First-principles data

| Formula | Symmetry | Case | Method | Thickness giving an optical density (OD) of 3 at a wavelength of 193 nm [nm] | Film refractive index at 193 nm | Imaginary refractive index k of the film at 193 nm |
|---|---|---|---|---|---|---|
| hexagonal Ta2N | P-31m, no. 162 | gap: HSE06 | r2SCAN, with independent particles | 52 | 2.27 | 2.01 |
| B2 CoAl | - | gap: HSE06 | PBEsol, with independent particles | 46 | 2.54 | 2.24 |